Co₄PdNi (Amm2), (110) facet, 4.3 Å film
functional: hybrid DFT (HSE06)
remark: doubtful: the cells may be in different spin or electronic states, so their differences needn't come from the stated change
density of electronic states g(E) within roughly 0.2 eV on either side of the Fermi level: 0.169 states/eV per atom
spin polarization around the Fermi energy: 8.01 %
largest atomic spin magnetic moment: 2.270 μB

Bi3Te2Se2 (C2/m)
functional: hybrid DFT (HSE06)
calculated electronic band gap: 0.00 eV

La2AuGa7 (P-4m2), Cu substituting for Au, 1 in 4
functional: r²SCAN+SOC
density of electronic states g(E) within roughly 0.4 eV on either side of the Fermi level: 0.272 states/eV per atom

Cd5S3Se2 (Cm), (010) surface, 4.2 Å film
functional: optB88-vdW
remark: doubtful: it includes the strain energy of another functional's geometry
specific surface energy: 0.47 J m-2

NbPt2, (110) film, about 10 Å thick, with Ta for the outermost Nb
functional: GAM
electron work function: 4.77 eV

TiAl₂ (I4₁/amd), vanadium at the Ti position, 1 in 8
functional: DFT (LDA)
density of electronic states g(E) within roughly 0.4 eV on either side of the Fermi level: 0.510 states/eV per atom

Hf₃Fe₈Ga (Cm)
functional: MS1
density of electronic states g(E) within roughly 0.4 eV on either side of the Fermi level: 0.695 states/eV per atom
spin polarization around the Fermi energy: -10.47 %
largest atomic spin magnetic moment: 2.089 μB

Rb₂KCoH₆ (Fm3̄m), neutral H monovacancy, 40-atom cell
functional: DFT (LDA)
net spin magnetic moment per cell: 1 μB
largest atomic spin magnetic moment: 0.656 μB

Pb₂SeTe (I4₁/amd), (110) facet, 8.9 Å film
functional: DFT (r2SCAN)
ionisation energy: 4.93 eV

YPd₄P₂ (P4₂/mnm), neutral Y monovacancy, 28-atom cell
functional: MS0
density of electronic states g(E) within roughly 0.4 eV on either side of the Fermi level: 0.541 states/eV per atom

Ta₃WS₇Se (Cm), I at the S position (site 6 of 7), 1 in 21
functional: rev-vdW-DF2
density of electronic states g(E) within roughly 0.4 eV on either side of the Fermi level: 0.488 states/eV per atom

RhPt₃In, (001)-oriented slab, about 8 Å thick ({110} on the underlying tetragonal axes), with Cd for the outermost In
functional: DFT (r2SCAN)
density of electronic states g(E) within roughly 0.2 eV on either side of the Fermi level: 1.075 states/eV per atom

Mg2CdZnO4 (I-42m), (100) surface, 9.4 Å film
functional: DFT (r2SCAN)
calculated electronic band gap: 0.29 eV

Hf2InN (R3m), (11-20) surface, 6.4 Å film
functional: DFT (r2SCAN)
average nearest-neighbor distance: 2.336 Å
film thickness (nucleus to nucleus): 4.801 Å
shortest interatomic contact: 2.049 Å

Ta3Mo (I4/mmm), (100) surface, 4.6 Å film
functional: DFT (r2SCAN)
specific surface energy: 2.71 J m-2

In2Al3P2As3 (Cm), neutral P vacancy (next to 2 Al and 2 In), 30-atom cell, from the pure elements
functional: mBEEF
remark: doubtful: it includes the strain energy of another functional's geometry
ΔE_f: 3.62 eV